Simulation summary

Formula; System; Functional; Remark; Result
non-crystalline In-Zn oxide of metal composition In:Zn = 1:3; "O atom (bonded to 2 In and 1 Zn; 3.99 Å from the defect) at interstitial H (charge -1; as H on metal; nearest metals Zn at 1.6 Å, Zn at 2.4 Å, Zn at 2.4 Å, Zn at 2.7 Å and Zn at 3.2 Å)"; HSE06 on r2SCAN geometries; "such values missed their lab check; a learned potential made the glass; usually not the lowest form at this charge; includes a lasting rearrangement of the glass"; quadrupole coupling C_Q of ¹⁷O 5.06 MHz
the reaction Si3H8* → SiH3SiHSiH3* + H* on Si-terminated C54-TiSi2(111) precovered with 4.4 CH3CH(CH3)O per nm²; 1.36 nm² cell; r2SCAN+rVV10//rev-vdW-DF2; "the same calculation in rev-vdW-DF2 missed its lab check on clean surfaces' barriers; the layer has a lower arrangement that the search missed; the surface itself rearranges; counts from the reactant's rearranged layer; the top may be too high, as its layer is in a higher form than the reactant's; the search may have missed a lower arrangement of the layer; it binds differently on the clean surface; the clean surface's value is doubtful"; energy of the transition state less that on the clean surface, both relative to the gas 2.26 eV
AlH3(N(CH3)3)/Mo(110) precovered with O at a density of 10.7 nm⁻²; simulation cell of 1.12 nm² in the surface plane; rev-vdW-DF2; "this method missed its lab check on clean surfaces; the layer rearranges into a higher form than its reference, and a lower one may exist; an adsorbed state may be short-lived; it may split as it lands; the layer has a lower arrangement that the search missed"; "adsorption energy (negative if bound) -2.65 eV; change in adsorption energy from the clean surface (positive if weaker) 0.89 eV"
monoclinic Ga2O3; substitutional Li impurity at the Ga site neighboring interstitial H, charge 0, spin 1/2, on the Ga site with 4 O at a mean 1.84 Å, about C1 symmetry, nucleus: Ga with 4 O at 1.82 to 1.86 Å, 3.3 Å from the atom with the most spin; DD-PBE0 on HSE06 geometries; -; "quadrupole coupling eQVzz/h of ⁶⁹Ga 17.1 MHz; net spin on the atom (in its Voronoi cell) -0.002 electrons"